According to r2SCAN+rVV10, ScGeSe3 (space group Cmc21) (remark: has imaginary modes) has a most imaginary phonon frequency of -11 cm-1 and a highest phonon frequency of 285 cm-1. At the r2SCAN+U level, orthorhombic TlMnZrF7 (space group Cmcm) (remark: has imaginary modes) shows a most imaginary phonon frequency of -21 cm-1 and a highest phonon frequency of 585 cm-1. At the r2SCAN level, Sr2Ru2O7 (space group Fd-3m) (remark: has imaginary modes) shows a most imaginary phonon frequency of -226 cm-1. At the r2SCAN+U level, monoclinic CoV2F9 (space group C2) (remark: has imaginary modes) shows a most imaginary phonon frequency of -53 cm-1.